Calculated properties

gadolinium-doped wurtzite GaN (8.33% of cation sites), (0001) thin film under 0% biaxial strain, one quasirandom Ga44Gd4N48 supercell, monodomain state
functional: DFT (r2SCAN)
remark: not checked against measurements
elastic stiffness C11: 316 GPa
elastic stiffness C12: 131 GPa
elastic stiffness C13: 105 GPa
elastic stiffness C33: 332 GPa
elastic stiffness C44: 86 GPa

5-layer stack of MoS2 in AbA BcB AbA BcB CbC stacking, stacking notation starts at the bottom, capitals mark anions
functional: r²SCAN+rVV10
remark: not checked against measurements
vacuum-aligned VBM at Γ (upper-side vacuum): -5.539 eV
layer 1 contribution to the VBM (layers counted from the bottom): 6 %
layer 2 contribution to the VBM (layers counted from the bottom): 27 %
layer 3 contribution to the VBM (layers counted from the bottom): 35 %
layer 4 contribution to the VBM (layers counted from the bottom): 26 %
layer 5 contribution to the VBM (layers counted from the bottom): 6 %

amorphous In-Ga-Zn-O (In:Ga:Zn = 2:3:1), O atom (bonded to 1 In, 2 Ga and 1 Zn; to 1 In, 1 Ga and 1 Zn without the defect; 3.50 Å from the defect) at an O vacancy holding one H (charge +1; as H on metal; the missing O was bonded to 1 In, 2 Ga and 1 Zn; nearest metals Ga at 2.0 Å, Ga at 2.2 Å, Zn at 2.2 Å, In at 2.6 Å and Ga at 2.9 Å)
functional: DFT (r2SCAN)
remark: not checked against measurements; a learned potential made the glass; includes a lasting rearrangement of the glass; without the cell's charged background, about 0.2 eV higher per unit of positive charge; with the core hole its sign may differ
O 1s binding energy shift in the initial-state approximation, relative to the O mean in the pristine film: 0.10 eV
O 1s binding energy shift in the initial-state approximation, relative to the same atom without the defect: 0.57 eV

gaseous Ru(CO)3(CNMe), name: tricarbonyl(methyl isocyanide)ruthenium
functional: ωB97X-D3(BJ)
ZPVE: 1.983 eV

amorphous SiO2, one Xe atom, at one cell's lowest site, centred 3.06 Å from the nearest atom of the undisturbed glass, closest contact Xe to O 3.18 Å, at rest
functional: r²SCAN+rVV10
remark: a learned potential made the glass
highest harmonic frequency of the guest (host atoms fixed): 80 cm^-1
2nd highest guest harmonic frequency in the frozen-host approximation: 60 cm^-1
3rd highest guest harmonic frequency in the frozen-host approximation: 30 cm^-1

isolated neutral Sr–Cs diatomic system, lowest state found, referenced to the free atoms
functional: scalar-relativistic ωB97M-V
remark: not checked against measurements
interaction energy at a separation of 3.75 Å: 0.271 eV
interaction energy at a separation of 4 Å: 0.076 eV
interaction energy at a separation of 4.4 Å: -0.073 eV

(0001) surface of β-Si3N4 with NH2 and NH coverages of 6.0 and 6.0 nm⁻², C atom (in C2H7GaN; bonded to 2 H, C and Ga) of the adsorbed product of the step N-GaEt2* + NH3 → N-GaEt(NH2)* + C2H6 (earlier: GaEt3 binds at N-H and loses Et as C2H6), at a coverage of 0.67/nm²
functional: PBEsol ΔSCF on r²SCAN+rVV10 geometries
remark: its lab check passed, but had no case like this; the product may have lower forms
EB(C 1s) (adsorbate-free surface E_vac = 0, calibrated to one experimental line): 288.07 eV

the gas-phase reaction Ti(NMe2)3(OH) → Ti(NMe2)3 + OH
functional: PBE0-D3(BJ)
d(Ti-O) to the leaving ligand in the reactant: 1.833 Å
total bond order to the leaving ligand (Wiberg-Mayer analysis): 0.88
relaxed force constant of the dissociating bond: 293 N/m
net Bader charge on the leaving group in the reactant: -0.65 e
electronic dissociation energy to unrelaxed fragments: 514 kJ/mol

amorphous InGaZnO4 of low density (4.75 g/cm³), Zn atom (bonded to 4 O; 3.77 Å from the defect) at interstitial H (charge -1; as a hydroxyl; nearest metals Ga at 2.3 Å, Zn at 2.5 Å, Ga at 2.7 Å, Ga at 2.8 Å and Zn at 3.0 Å)
functional: HSE06 on r²SCAN geometries
remark: such values missed their lab check; a learned potential made the glass; it may ionize in a larger cell; metals trap two of the electrons, and in HSE06 such forms are almost never as stable as charge +1; includes a lasting rearrangement of the glass
zinc-67 quadrupolar coupling C_Q: 38.8 MHz

gas-phase dissociative electron attachment e⁻ + ScEtCl2 → ScEtCl + Cl⁻
functional: B2GP-PLYP-D3(BJ)//ωB97X-D3(BJ)
remark: not checked against measurements
reaction threshold energy from thermochemistry at 0 K: 1.95 eV

Al3Hf2 (Fdd2, No. 43), r²SCAN geometry, c < a < b setting
functional: LAK + Boltzmann transport with a constant relaxation time
remark: the same calculation in r2SCAN missed its lab check on Hall coefficients for a constant mean free path
ordinary RH (B ∥ a, B → 0, 295 K): 3.48 ×10⁻¹⁰ m³/C
ordinary Hall coefficient for B ∥ b and ωcτ ≪ 1 at 295 K (RH < 0 for electrons): 2.79 ×10⁻¹⁰ m³/C
initial slope dρ_H/dB of the ordinary Hall resistivity at 295 K for B ∥ c (negative if electron-like): 3.86 ×10⁻¹⁰ m³/C
orientationally averaged weak-field ordinary Hall coefficient at 295 K: 3.38 ×10⁻¹⁰ m³/C

3C-carborundum, substitutional N on the C site, defect charge +1, conc. 1E20 cm-3, temp. 300 K, relaxation-time approx., w/o free-carrier scattering
functional: HSE06 (partly with r²SCAN force constants) + T-matrix and Boltzmann transport
remark: the same calculation in r2SCAN missed its lab check on dopants that give free carriers; the defect's scattering is probably a little low; the change in the bonds probably reaches beyond the atoms calculated
phonon frequency f_50 at 50% of the accumulated κph: 5.4 THz
mean free path below which phonons carry 50% of the heat: 640 nm